Computed values

crystal & symmetry & theory & length of lattice vector a [Å] & c-axis lattice parameter [Å] \\
\hline
AgNCO & R3m, rhombohedral & r²SCAN & 3.645 & 15.43 \\